Calculations on an In atom (neighbours O at 2.00, 2.13 and 2.15 Å; H at 1.73 Å; nearest metal Zn at 3.29 Å; 1.73 Å from the defect) at an O vacancy holding one H (charge -1; as H on metal; the missing O was bonded to 3 In and 1 Zn; nearest metals Zn at 1.5 Å, Zn at 1.7 Å, Zn at 1.8 Å, Zn at 2.4 Å and Zn at 3.2 Å) in amorphous InGaZnO4 with r2SCAN ΔSCF (remark: not checked against measurements; a learned potential made the glass; metals trap two of the electrons, and in HSE06 such forms are almost never as stable as charge +1; includes a lasting rearrangement of the glass; without the cell's charged background, about 0.2 eV higher per unit of positive charge) yield an In 3d core-level binding energy shift relative to the In average in the defect-free film of -0.14 eV.
With r2SCAN, we obtain for As substituting for Si (As_Si) in α-quartz SiO2 (total magnetic moment 1 μB for q = 0 and 0 μB for q = -1) (remark: one charge is never the lowest (negative U); this method missed its lab check) an E(0/−1) - E_VBM of 3.48 eV and an E_CBM - E(0/−1) of 3.13 eV.
Calculations on the reaction AsHC(CH3)3* → AsH* + H* + CH2C(CH3)2(g) (β-hydride elimination; the group's β H atom goes to a surface Si atom that is two bonds from its site) at the two atoms of one dimer (Si-AsHC(CH3)3 and Si-H) on otherwise clean Si(001)-2×1 (2.36 nm² cell) with r2SCAN+rVV10 (remark: not checked against measurements; a bare dimer is flat rather than buckled in some state) yield a reaction energy to the separated products of 1.16 eV, a reaction energy with products still adsorbed of 0.87 eV and a product desorption energy of 0.29 eV.
With RPBE on r2SCAN geometries, we obtain for glide on (11-22) with slip vector 1/3[-1-123] in Ru in P63/mmc, No. 194 (remark: not checked against measurements) an unstable stacking-fault energy, also relaxed sideways of 2045 mJ/m².
With r2SCAN+rVV10//rev-vdW-DF2, we obtain for the surface step from the adsorbed cyclopentadienyl ring to the CHCHCHCHCH adsorbate on molybdenum (110) (remark: not checked against measurements) a reaction energy relative to isolated adsorbed species, without coadsorbate interactions of -0.61 eV.
With ωB97M-V//r2SCAN+rVV10, we obtain for the reaction CF3COOH → O2CCF3* + H* on non-crystalline Al2O3 with 7.2 surface OH groups per square nanometer (surface cell area 1.11 nm²) (remark: not checked against measurements; one patch of a glass that a learned potential made; other bonds change too; the product is barely a minimum; the slab has a lower form) a ΔE_rxn (separated reactants → adsorbed products) of -1.22 eV.